DFT results

formula	system	theory	remark	isotropic ⁹¹Zr HFCC [MHz]
m-ZrO$_2$	H–Sc complex (H$_{\mathrm{i}}$–Sc$_{\mathrm{Zr}}$), charge -1, spin 1/2, about C1 symmetry, nucleus: Zr with 7 O at 2.04 to 2.29 Å, 3.39 Å from the atom with the most spin	DD-PBE0 on HSE06 geometries	hardly checked against measurements for such a metal; this charge is never the stable one; much of the isotropic part may be the PAW potential's error; the isotropic part is numerically unsure by about 3 MHz; the orbital term is left out, and may be large; the isotropic part lacks core polarization	9.78